Crystal & Symmetry & System & Theory & Remark & Result \\
\hline
ZnNi5 & R32 & - & PBEsol & - & electronic DOS in a window of about ±0.2 eV centered on the Fermi energy 1.614 states/eV per atom; spin polarisation of the electronic states near the Fermi level -68.84 %; largest local magnetic moment (spin contribution) 0.435 Bohr magnetons; energy relative to the Cmmm phase 26.69 meV atom⁻¹ \\
HfRuIn$_5$ & P4/mmm & - & r2SCAN+rVV10 & - & electronic DOS in a window of about ±0.2 eV centered on the Fermi energy 0.389 states/eV per atom \\
Ni3Cu2 & R-3m & - & r²SCAN & - & electronic DOS in a window of about ±0.2 eV centered on the Fermi energy 0.802 states/eV per atom; spin polarisation of the electronic states near the Fermi level -61.61 %; largest local magnetic moment (spin contribution) 0.786 Bohr magnetons \\
VCo7 & P-6m2 & - & r²SCAN & doubtful & electronic DOS in a window of about ±0.2 eV centered on the Fermi energy 0.791 states/eV per atom; spin polarisation of the electronic states near the Fermi level -62.42 %; Hill-averaged shear modulus G$_H$ 94.37 GPa; aggregate Young's modulus Y (VRH) 246.7 GPa; elastic stiffness c11 342.9 GPa; elastic stiffness c12 188.3 GPa \\
TiZrTaSe$_6$ & P3m1 & under biaxial strain of +3% in the (0001) plane & rev-vdW-DF2 & - & electronic DOS in a window of about ±0.2 eV centered on the Fermi energy 0.410 states/eV per atom \\
Cr$_4$Zn$_2$CO & P$\bar{3}$m1 & - & HSE06 & not the ground state; doubtful & electronic DOS in a window of about ±0.2 eV centered on the Fermi energy 0.418 states/eV per atom \\
W$_4$Mo$_3$ & R$\bar{3}$m & under biaxial strain of -2.4% in the (0001) plane & PBEsol & - & electronic DOS in a window of about ±0.2 eV centered on the Fermi energy 0.528 states/eV per atom; E$_{strained}$ − E$_{unstrained}$ 29.23 meV atom⁻¹; half-trace of the in-plane stress tensor (compression negative) -12.48 GPa \\
Sc$_4$PdAg$_3$ & P4/mmm & - & r²SCAN & - & electronic DOS in a window of about ±0.2 eV centered on the Fermi energy 0.724 states/eV per atom; Hill-averaged shear modulus G$_H$ 32.74 GPa; aggregate Young's modulus Y (VRH) 88.17 GPa; elastic stiffness c11 130.0 GPa; elastic stiffness c12 78.33 GPa; elastic stiffness c13 81.54 GPa \\
Hf2Ti2IrCu & P4/mmm & -3.6% biaxial strain in the (001) plane & WC & - & electronic DOS in a window of about ±0.2 eV centered on the Fermi energy 0.567 states/eV per atom \\
hexagonal W$_2$N$_3$ & - & under an applied pressure of 3 GPa & vdW-DF3-opt1 & - & electronic DOS in a window of about ±0.2 eV centered on the Fermi energy 0.396 states/eV per atom \\
Sc3Ni2Ag & P4/mmm & -2.4% biaxial strain in the (100) plane & OFR2 & - & electronic DOS in a window of about ±0.2 eV centered on the Fermi energy 0.700 states/eV per atom \\
B2 PtTi & - & under an applied pressure of 16 GPa & r²SCAN & - & electronic DOS in a window of about ±0.2 eV centered on the Fermi energy 1.240 states/eV per atom; mean Fermi speed 4.330 10⁵ m/s; elastic stiffness c11 227.0 GPa; elastic stiffness c12 290.3 GPa; elastic stiffness c44 69.77 GPa \\
YRu2NiGa4 & R-3m & - & PBEsol & - & electronic DOS in a window of about ±0.2 eV centered on the Fermi energy 0.510 states/eV per atom; Hill-averaged shear modulus G$_H$ 55.79 GPa; aggregate Young's modulus Y (VRH) 146.6 GPa; elastic stiffness c11 254.2 GPa; elastic stiffness c12 117.1 GPa; elastic stiffness c13 83.70 GPa \\
In$_2$O & P$\bar{3}$m1 & - & LDA & - & electronic DOS in a window of about ±0.2 eV centered on the Fermi energy 0.188 states/eV per atom; mean Fermi speed 6.445 10⁵ m/s \\
T′-La$_2$CuO$_4$ & I4/mmm & +1.2% [100]/[001] shear strain & AM05 & - & electronic DOS in a window of about ±0.2 eV centered on the Fermi energy 0.159 states/eV per atom; E$_{strained}$ − E$_{unstrained}$ 0.287 meV atom⁻¹; τ 0.543 GPa \\
MnFeCoPt & I$\bar{4}$m2 & fixed MnFeCoNi cell & PBEsol & - & electronic DOS in a window of about ±0.2 eV centered on the Fermi energy 1.254 states/eV per atom; mean Fermi speed 3.025 10⁵ m/s; spin polarisation of the electronic states near the Fermi level 22.63 %; Hill-averaged shear modulus G$_H$ 190.4 GPa; aggregate Young's modulus Y (VRH) 495.7 GPa; elastic stiffness c11 526.4 GPa \\
AgCu2Al & Pm & +2.4% uniaxial strain along [010] & rSCAN & - & electronic DOS in a window of about ±0.2 eV centered on the Fermi energy 0.261 states/eV per atom \\
YCr2Si2 & I4/mmm & -2% biaxial strain in the (001) plane & PBEsol+SOC & - & electronic DOS in a window of about ±0.2 eV centered on the Fermi energy 0.465 states/eV per atom; largest local magnetic moment (spin contribution) 1.679 Bohr magnetons; maximum absolute local orbital moment 0.008 Bohr magnetons \\
Ba6InAu & I4/mmm & - & r2SCAN-L & - & electronic DOS in a window of about ±0.2 eV centered on the Fermi energy 1.042 states/eV per atom \\
Ti$_5$Se$_4$ & I4/m & - & SOGGA & - & electronic DOS in a window of about ±0.2 eV centered on the Fermi energy 0.705 states/eV per atom \\
Ta$_5$VCr$_2$ & I4/mmm & under biaxial strain of +4.5% in the (110) plane & HSE06 & - & electronic DOS in a window of about ±0.2 eV centered on the Fermi energy 0.841 states/eV per atom; E$_{strained}$ − E$_{unstrained}$ 62.57 meV atom⁻¹; half-trace of the in-plane stress tensor (compression negative) 14.12 GPa \\
La$_2$PtSb$_2$ & P6$_3$/mmc & - & r²SCAN & doubtful: the average over energy may be far from the value at the Fermi level itself, and can even change the other way & electronic DOS in a window of about ±0.2 eV centered on the Fermi energy 0.139 states/eV per atom \\
CaCuO$_2$ & Cmmm & under an applied pressure of 16 GPa & PBEsol & - & electronic DOS in a window of about ±0.2 eV centered on the Fermi energy 0.257 states/eV per atom \\
VPt4Si5 & P3m1 & - & HSE06 & - & electronic DOS in a window of about ±0.2 eV centered on the Fermi energy 0.245 states/eV per atom \\
AgCu4PdSn2 & Pmm2 & - & r²SCAN & - & electronic DOS in a window of about ±0.2 eV centered on the Fermi energy 0.294 states/eV per atom \\
InGa$_3$N$_2$As$_2$ & Cmm2 & - & HSE12s & - & electronic DOS in a window of about ±0.2 eV centered on the Fermi energy 0.101 states/eV per atom \\
ZrIrNiSn & R3m & - & PBEsol & - & electronic DOS in a window of about ±0.2 eV centered on the Fermi energy 0.772 states/eV per atom; mean Fermi speed 3.051 10⁵ m/s \\
IrPt4 & Immm & - & TASK & - & electronic DOS in a window of about ±0.2 eV centered on the Fermi energy 1.370 states/eV per atom \\
simple cubic BaBiO$_3$ & - & under an applied pressure of 4 GPa & OFR2 & - & electronic DOS in a window of about ±0.2 eV centered on the Fermi energy 0.154 states/eV per atom \\
SrCuSe$_2$ & Cmcm & under biaxial strain of +2.4% in the (001) plane & AM05 & - & electronic DOS in a window of about ±0.2 eV centered on the Fermi energy 0.147 states/eV per atom \\
CoCu$_2$Al$_4$ & C2/m & - & LDA & - & electronic DOS in a window of about ±0.2 eV centered on the Fermi energy 0.511 states/eV per atom \\
NiCu & Pm-3m & - & revTPSS & - & electronic DOS in a window of about ±0.2 eV centered on the Fermi energy 1.549 states/eV per atom; mean Fermi speed 1.910 10⁵ m/s; spin polarisation of the electronic states near the Fermi level -52.67 %; largest local magnetic moment (spin contribution) 0.202 Bohr magnetons \\